{"formula": "CH3N(CH)CH2* → CH3NCH2* + CH* on Al-terminated RuAl(100)", "xc": "harmonic transition-state theory on optB88-vdW//rev-vdW-DF2", "remark": "the same calculation in rev-vdW-DF2 missed its lab check on barriers", "log₁₀ of the forward rate constant kf (s⁻¹) at 200 °C": 4.5, "log₁₀ of the forward rate constant kf (s⁻¹) at 300 °C": 6.2, "log₁₀ of the forward rate constant kf (s⁻¹) at 400 °C": 7.3, "log10 of the backward rate constant in site⁻¹ s⁻¹ at 300 °C and unit coverages": 6.8}
{"formula": "free-standing rutile (P42/mnm) SnO2(101) slab with 7 cation layers", "case": "clean surface", "xc": "one-shot HSE06 on r2SCAN+rVV10 orbitals and geometries", "remark": "this method missed its lab check; the k-mesh can miss a band edge", "ionization energy (IE) from the bulk VBM to the mean vacuum level of the two faces [eV]": 8.66}
{"formula": "RhAl", "sg": "Pm-3m", "case": "free-standing 1.89 nm thick (110) film, 9 atomic layers, 300 K, current along [001]", "xc": "RPBE on rescaled r2SCAN geometries", "remark": "not checked against measurements", "conductance per unit width in the ballistic limit (Fermi energy shifted by -0.2 eV) [G₀/nm]": 11.7, "conductance per unit width in the ballistic limit (Fermi energy shifted by -0.1 eV) [G₀/nm]": 12.5, "conductance per unit width in the ballistic limit (Fermi energy shifted by +0.1 eV) [G₀/nm]": 13.5, "conductance per unit width in the ballistic limit (Fermi energy shifted by +0.2 eV) [G₀/nm]": 14.1}
{"formula": "the gas-phase dissociative electron attachment e⁻ + CH3Cl → CH2Cl + H⁻", "xc": "CCSD(T)//ωB97X-D3(BJ)", "remark": "not checked against measurements", "thermochemical reaction threshold ΔE(0 K) [eV]": 3.49}
{"formula": "bimolecular gas-phase insertion step SiCl2 + ZrCl4 → Zr(SiCl3)Cl3", "xc": "collision-limit rate theory on CCSD(T)//ωB97X-D3(BJ)", "remark": "the same calculation in ωB97M-V missed its lab check on rates; no saddle was found, and the real rate may be far lower; may be far slower at low pressure; the bond is only partly broken in the product", "log10 of an upper bound on the high-pressure-limit rate coefficient in cm³ molecule⁻¹ s⁻¹ at 100 °C": -9.7, "log10 of an upper bound on the high-pressure-limit rate coefficient in cm³ molecule⁻¹ s⁻¹ at 200 °C": -10.2, "log10 of an upper bound on the high-pressure-limit rate coefficient in cm³ molecule⁻¹ s⁻¹ at 300 °C": -10.8, "log10 of an upper bound on the high-pressure-limit rate coefficient in cm³ molecule⁻¹ s⁻¹ at 400 °C": -11.2}
{"formula": "gaseous Al(SiCl3)Cl2", "case": "name: dichloro(trichlorosilyl)aluminium", "xc": "ωB97X-D3(BJ)", "ZPE [eV]": 0.270, "lowest harmonic wavenumber ν̃_min [cm⁻¹]": 7, "largest harmonic wavenumber [cm⁻¹]": 626}
{"formula": "HF adsorption on the bare tetragonal-phase SrTiO3(001) slab, TiO2 termination", "case": "undissociated, 0.83 molecules/nm²", "xc": "r2SCAN+rVV10", "remark": "the real surface's reconstruction is left out; at best metastable, as a reacted form is lower in r2SCAN+rVV10", "shortest hydrogen bond donated by the adsorbate's F-H group, H···O distance [angstrom]": 1.61, "largest Δd(F-H) on adsorption [angstrom]": 0.039}
{"formula": "CuAl2", "sg": "I4/mcm", "case": "P trapped at a vacancy of Cu, P next to 2 Cu and 8 Al", "xc": "r2SCAN", "remark": "rough, from a coarse k-mesh", "defect relaxation volume [Å^3]": 4.0}
{"formula": "gas-phase bond fission of OsH2 yielding OsH + H", "xc": "ωB97M-V//ωB97X-D3(BJ)", "remark": "not checked against measurements", "dissociation energy at 0 K [eV]": 2.72}
{"formula": "B4 AlN with 4.17% As occupancy of the anion site", "case": "unstrained single-domain Al48N46As2 supercell", "xc": "LDA", "remark": "not checked against measurements", "e33 piezoelectric coefficient [C/m²]": 1.55, "e31 piezoelectric coefficient [C/m²]": -0.57, "e15 piezoelectric coefficient [C/m²]": -0.34, "effective piezoelectric stress coefficient e31,f of a clamped film [C/m²]": -1.01}
{"formula": "single Cu adatom on Ge-substituted Ru(0001) (Ge in 1/4 of the top layer)", "xc": "PBEsol", "remark": "the added element's arrangement is assumed", "distance to the closest Ge atom at the transition state for the easiest surface hop [angstrom]": 2.36, "Δz from the clean surface's topmost atom, at the saddle point of the hop with the lowest activation energy [angstrom]": 1.68, "net Bader charge at the saddle point of the lowest-energy hopping path [e]": 0.04, "absolute Hirshfeld spin moment of the adatom at the saddle point of the easiest hop [μ_B]": 0.00}
{"formula": "monoclinic HfO2", "sg": "P21/c", "case": "Si on Hf's site next to interstitial N, charge +1, C1 symmetry, local vibrational mode: the 2nd highest of 4, mainly a stretch of O-Si", "xc": "RPBE at r2SCAN's lattice", "remark": "its lab check passed, but had no case like this", "harmonic frequency [cm⁻¹]": 956}
{"formula": "clean Rh(111) surface", "case": "O atom (bonded to H and C, and to Rh of the surface) of intact adsorbed CF3COOH, areal coverage of 1.01 per square nanometer", "xc": "r2SCAN+rVV10", "internuclear distance of the oxygen-hydrogen bond [angstrom]": 0.97, "internuclear distance of the oxygen-carbon bond [angstrom]": 1.48, "d(O–Rh_surf) [angstrom]": 2.19, "vertical offset Δz from the highest non-H atom of the pre-adsorption surface [angstrom]": 2.1}
{"formula": "bare W(110) surface versus an amorphous Si3N4 surface with 4.3 NH2 per nm² and 4.3 NH per nm²", "case": "initial uptake of Mo(CO)6 after the inhibitor 3-hexyne (100 Pa; a layer with a one-molecule gap in each cell wherever it stays), precursor pressure of 10 Pa", "xc": "transition-state theory on rev-vdW-DF2//r2SCAN+rVV10 (no better than guessing on published processes)", "remark": "this method missed its lab check on sticking probabilities; first steps on ideal surfaces, not a film's selectivity; one patch of a glass that a learned potential made; the slab has a lower form; this approach missed its lab check on selectivity; uptake on W(110) may be too high", "log10 of the uptake rate ratio of W(110) to Si3N4 at 150 °C": 13.2, "log10 of the uptake rate ratio of W(110) to Si3N4 at 250 °C": 11.5, "log10 of the uptake rate ratio of W(110) to Si3N4 at 350 °C": 10.3}
{"formula": "ZnO", "case": "v_Zn-Si_Zn complex, charge state +1, total spin 1/2, approximate point group C1", "xc": "PBEsol on HSE06 geometries", "spin population summed over all O atoms [electrons]": 0.87, "spin population summed over all Si atoms [electrons]": 0.00, "spin population summed over all Zn atoms [electrons]": 0.13}
{"formula": "inward diffusion of C at the stepped Ir(211) surface", "case": "1.4 C atoms/nm², from its most stable site on the surface to that up to 2.15 Å deep", "xc": "rev-vdW-DF2 + harmonic transition-state theory", "log₁₀(k/s⁻¹) at 200 °C": 0.0, "log₁₀(k/s⁻¹) at 300 °C": 2.3, "log₁₀(k/s⁻¹) at 400 °C": 3.9}
{"formula": "beta-Ga2O3", "sg": "C2/m", "case": "F on O's site next to a vacancy of Ga, charge +1, spin 3/2, on the Ga site with 4 O at a mean 1.84 Å and the O site with 3 Ga at a mean 1.91 Å, about Cs symmetry, nucleus: F with 2 Ga at 1.96 Å, part of the defect, 3.06 Å from the atom with the most spin", "xc": "DD-PBE0 on HSE06 geometries", "remark": "the ground state is unsure", "Fermi contact hyperfine constant for ¹⁹F [MHz]": 0.20, "anisotropic ¹⁹F hyperfine constant b (A∥ = a + 2b) [MHz]": 2.44, "Voronoi atomic spin population ρ [electrons]": 0.003}
{"formula": "porous carbon-doped oxide (SiCOH) with a methyl-to-silicon ratio of 2:3 (Si27C18O45H54 supercell)", "case": "one H2 molecule, closest guest–host pair H···H at 2.83 Å, in one cell's bottleneck centred 2.78 Å from the nearest atom of the glass without the guest", "xc": "rev-vdW-DF2 on r2SCAN+rVV10 geometries", "remark": "not checked against measurements; the glass is a bond-switching model; a lower path may be missing", "overall permeation barrier along the optimal minimum-energy path (MEP) through the glass, referenced to the isolated gas species [eV]": -0.06, "activation energy for diffusion, from the most stable site to the top of the easiest path through the glass [eV]": 0.04}
{"formula": "the gas-phase dissociative ionization e⁻ + InH3(NCMe) → InH3⁺ (as loosely held pieces) + MeCN + 2 e⁻", "case": "NCMe: acetonitrile", "xc": "B2GP-PLYP-D3(BJ)//ωB97X-D3(BJ)", "remark": "not checked against measurements", "thermochemical reaction threshold ΔE(0 K) [eV]": 10.04}
{"formula": "oxygen interstitial (O_i) in a-In-Ga-Zn-O with In:Ga:Zn = 1:3:2", "case": "at a site where it rests at charge 0 as a peroxide ion, with O bonded to Zn at 1.98 Å, Zn at 2.07 Å, and O bonded to Ga at 1.85 Å, Ga at 2.13 Å", "xc": "HSE06 (relaxed in HSE06)", "remark": "a learned potential made the glass; not checked against measurements, and a related check on crystals missed; one site in one model; includes a lasting rearrangement of the glass", "(−1/0) acceptor level below the conduction band [eV]": 0.98, "(−2/−1) double acceptor level below the conduction band [eV]": 1.38, "(−2/0) transition level above the valence band [eV]": 1.82, "(−1/0) acceptor level above the valence band [eV]": 2.02, "(−2/−1) double acceptor level above the valence band [eV]": 1.62}
{"formula": "aqueous [In(CH3N5)(OH)2(H2O)3]⁺ ion", "case": "distorted octahedral, singlet, ligand bound by 1 ring N, protonated at ring N; ligand, in any protonation state: 5-aminotetrazolate", "xc": "ωB97M-V/SMD//B3LYP-D4 with no outer waters", "highest occupied orbital eigenvalue εH [eV]": -9.628, "lowest unoccupied MO energy (orbital may be spatially diffuse) [eV]": 0.210, "Gibbs energy of solvation in a continuum solvent [kJ/mol]": -339.5, "μ about the COM [D]": 7.60}
{"formula": "gaseous Zr(OMe)4", "case": "name: tetramethoxozirconium", "xc": "r2SCAN-D4//ωB97X-D3(BJ)", "remark": "not checked against measurements", "ionisation energy (vertical) [eV]": 8.56, "IE_ad [eV]": 8.66}
{"formula": "gas-phase reaction Ni(CO)3(py) → Ni(CO)2(py) + CO", "case": "py: pyridine", "xc": "CCSD(T)//PBE0-D3(BJ)", "DH_298 (bond dissociation enthalpy) [kJ/mol]": 120.9}
{"formula": "a rearranged form of amorphous SiO2 with free OH, after adsorbing 4.1 HF per nm²", "case": "1.45 nm² cell", "xc": "r2SCAN+rVV10", "remark": "a rebuilt layer, which a real surface needn't reach; one patch of a glass that a learned potential made", "average Bader charge, before surface modification, on surface Si atoms that receive 1 added F [e]": 3.33, "mean net atomic charge (Bader) after modification, surface Si with 1 added F neighbors [e]": 3.36, "avg. Si-O back bond length, surface before modification, intact bonds, surface Si with 1 added F [angstrom]": 1.639, "average backbond length to O after the modification for surface Si bound to 1 of the added F (intact backbonds only) [angstrom]": 1.613}
{"formula": "Al(CH3CH(CH2)CH3)(CH3) adsorbed on Al-terminated Al3Ta(110)", "xc": "rev-vdW-DF2", "sum of net atomic Bader charges over the adsorbate [e]": -0.34, "work function shift on adsorption at 1 adsorbate per 1.4 nm² [eV]": -0.32, "highest adsorbate normal-mode frequency (harmonic approximation) [cm⁻¹]": 3002}
{"formula": "amorphous multicomponent oxide with In, Ga and Zn cations in a mole ratio of 1:1:2", "case": "O atom (neighbours Zn at 1.90 Å (which has 4 O), Zn at 1.94 Å (4 O), Zn at 2.06 Å (4 O), In at 2.28 Å (4 O); 3.19 Å from the defect) at an O vacancy holding one H (charge 0; as H on metal; the missing O was bonded to 1 In and 2 Zn; nearest metals In at 1.6 Å, Zn at 2.2 Å, Zn at 2.4 Å, Zn at 3.1 Å and Ga at 3.4 Å)", "xc": "r2SCAN", "remark": "not checked against measurements; a learned potential made the glass; it may ionize in a larger cell; this form is never the stable one in HSE06", "¹⁷O a_iso [MHz]": -61.5, "principal ¹⁷O hyperfine coupling constant of smallest magnitude [MHz]": -46.3, "¹⁷O hyperfine coupling Ayy (intermediate-magnitude principal value) [MHz]": -46.4, "largest-magnitude ¹⁷O A-tensor principal component [MHz]": -91.9}
{"formula": "fluorinated α-Al2O3(0001), θ(F) = 15.3 nm⁻²", "case": "ligand transfer F* + AlCl(CH3)2 → Cl* + AlF(CH3)2, which hands Cl to a top Al atom (originally bonded to 3 O and 3 F; already with 1 Cl in place of as many F), cell area 1.37 nm²", "xc": "rev-vdW-DF2//r2SCAN+rVV10", "remark": "r2SCAN+rVV10 missed its lab check on barriers; a lower path may exist; a surface atom is also pulled from its site", "Ea from the adsorbed state [eV]": 1.39, "transition-state energy vs. reactants at infinite separation [eV]": 1.05, "Ea,rev (from an intermediate) [eV]": 0.79}
{"formula": "aqueous cleavage of the Si-O bond of Si(CH3)3-OSiH3 (a cluster model of a low-k organosilicate) by water (helped by H2PO4⁻)", "case": "direct mechanism with no adduct intermediate, 3 additional explicit waters, etchant concentration 1 mol/L", "xc": "PBE0-D3(BJ)/SMD//B3LYP-D4", "remark": "this method missed its lab check", "reactant-complex free energy at 25 °C, referenced to the free reactants [kJ/mol]": 16.2, "transition-state free energy relative to infinitely separated reactants at 25 °C (new Si–O bond forms as old Si–O bond breaks, with 4 H transfers) [kJ/mol]": 131.1, "G(product complex) − G(separated reactants) at 25 °C [kJ/mol]": 24.5}
{"formula": "Cu", "sg": "Fm-3m, no. 225", "case": "point defect Cl_i", "xc": "r2SCAN", "defect relaxation volume (216-site supercell) [Å^3]": 28.4, "nearest defect atom–Cu distance [angstrom]": 2.18, "Q_Bader(Cl), defect atom [e]": -0.70}
{"formula": "monoclinic (P21/c) HfO2 with Y on 12.5% of the cation sites and compensating vacancies on 3.12% of the O sites, with the dopants clustered on neighbouring sites", "case": "fully relaxed Hf28Y4O62 supercell", "xc": "r2SCAN+rVV10", "mean static dielectric constant at fixed strain": 16.8, "lowest principal clamped static permittivity ε^S": 14.5, "intermediate principal clamped static permittivity ε^S": 17.2, "largest principal static dielectric constant at fixed strain": 18.8}
{"formula": "gaseous MoH(CO)3", "case": "name: tricarbonylhydridomolybdenum", "xc": "B2GP-PLYP-D3(BJ)//ωB97X-D3(BJ)", "remark": "not checked against measurements", "ionisation energy (vertical) [eV]": 8.25, "IE_ad [eV]": 7.24, "vertical first electron affinity [eV]": 2.48, "adiabatic electron affinity EA_ad [eV]": 3.22, "anion vertical detachment energy [eV]": 3.60}
{"formula": "amorphous InGaZnO4 bearing 6.9 OH groups per square nanometer", "case": "N atom (bonded to 2 C and Si; accepting an H bond from O) of intact adsorbed SiMe2(NMe2)2, areal coverage of 0.86 per square nanometer", "xc": "r2SCAN+rVV10", "remark": "one small patch, and a learned potential made the glass; the surface is metastable, as it has a lower form; a bond of the surface opens", "internuclear distance of the nitrogen-carbon bond [angstrom]": 1.47, "internuclear distance of the nitrogen-silicon bond [angstrom]": 1.75, "H···A contact length of the accepted hydrogen bond (D = O) [angstrom]": 1.73, "vertical offset Δz from the highest non-H atom of the pre-adsorption surface [angstrom]": 2.1}